Within SevenNet-l3i5+D3(BJ) (machine-learned potential), a substitutional As impurity at the S site (As_S) in BrLuS (#59) (1 in every 8 substituted) is found to have a ΔE_sub of 2.99 eV.
Within rev-vdW-DF2, the GePb₄Te₅ (110) surface (#79) (slab thickness = 14.2 Å) (remark: doubtful: it includes the strain energy of another functional's geometry) is found to have a specific surface energy of 0.39 J m⁻².
Within PBEsol, CeCoSi₂ (#63) (remark: doubtful: two programs disagree under PBEsol) is found to have an electronic density of states near the Fermi level (within about 0.4 eV) of 1.372 states/eV per atom.
CoCuS₄Sn (#74) was studied in PBEsol+DMFT, where its long-time d-shell moment in the paramagnet (maximum over sites) equals 0.056 μ_B and its largest instantaneous d-shell magnetic moment equals 1.289 μ_B.